Q: What does DLPNO-CCSD(T)/CBS//B3LYP-D4 plus ωB97M-V/SMD solvation give for Si–F bond scission by OH⁻(aq) in the SiH(SiH$_{3}$)$_{2}$–F cluster representing a halogen-etched Si surface (3 additional explicit water molecules, 1 M etchant, associative mechanism) (remark: this method missed its lab check; rough, as its top isn't a saddle)?
A: The activation free energy at 25 °C (largest rise from the reactants or any earlier minimum) is 41.6 kJ/mol and the log₁₀(k$_{TST}$/s⁻¹) per bond (25 °C, [etchant] = 1 M) is 5.5.

Q: What does PBEsol ΔSCF on r²SCAN+rVV10 geometries give for a Co atom (in C5H5Co; bonded to 5 C, and to 2 Si and 2 Ti of the surface) of reacted CoCp(CO)2 (split into C5H5Co (on Si and Ti), CO (on Ti) and CO (on Si and Ti)) on pristine C54 TiSi$_{2}$(001) (adsorbate coverage of 0.64 per nm²) (remark: not checked against measurements; the thin slab distorts; the surface is metastable, as it has a lower form; other products may be lower; less sure for a transition metal in a compound)?
A: The core-level Co 2p3/2 binding-energy shift (relative to Co bonded to 7 C in gaseous CoCp(CO)2, after adding the adsorbate-free surface's work function) is -4.01 eV.

Task: estimate the r²SCAN+rVV10//rev-vdW-DF2 result for the elementary step MoF$_{6}$* → MoF$_{5}$* + F* on Si-covered Mo(110) with 10.7 preadsorbed Si atoms per nm² (cell cross-section 1.12 nm^2) (remark: the same calculation in rev-vdW-DF2 missed its lab check on clean surfaces' barriers; the surface itself rearranges; only an estimate, as no saddle converged; the clean surface's value is doubtful; further bonds break past the saddle).
Answer: change in apparent activation energy relative to the clean surface, both measured from the gas phase 0.16 eV

Q: What does r2SCAN give for an O atom (neighbours Zn at 1.96 Å (which has 4 O), In at 2.04 Å (6 O), In at 2.23 Å (5 O); 2.63 Å from the defect) at interstitial H (charge -1; as H on metal; nearest metals In at 1.8 Å, In at 2.1 Å, Ga at 3.3 Å, Zn at 3.4 Å and In at 3.6 Å) in amorphous In-Ga-Zn oxide (In:Ga:Zn = 2:2:1) (remark: such values missed their lab check; a learned potential made the glass; usually not the lowest form at this charge)?
A: The C_Q(¹⁷O) is 5.83 MHz and the quadrupolar asymmetry parameter η$_{Q}$ is 0.65.